GGA-PBE gives Ta2CoB2 in Immm an average volume per atom of 11.1 Å3/atom.
r²SCAN predicts that half-Heusler NiErSb in F-43m (remark: 4f moments left out) has a net magnetic moment μ of 0.00 Bohr magnetons per atom.